First-principles data

optB88-vdW//rev-vdW-DF2 run on AlH(N(CH3)2)2 adsorbed on Al-terminated Al3Ti(110) (remark: the same calculation in rev-vdW-DF2 missed its lab check) finished: binding energy to the surface (negative if bound) = -2.79 eV, reaction energy to form it from solid aluminum and gaseous CH4, NH3 and H2 = 0.59 eV
r2SCAN+rVV10 run on a-Al2O3 slab with 7.2 surface OH per nm², reaction Ru(PhEt)(Et-chd) → Ru(PhEt)* + Et-chd (Ru(PhEt)(Et-chd) = (1-ethyl-1,4-cyclohexadiene)(ethylbenzene)ruthenium), slab cell with a surface area of 1.11 nm² (remark: not checked against measurements; one patch of a glass that a learned potential made; the slab has a lower form) finished: overall energy change of reaction from isolated reactants to isolated products = 1.70 eV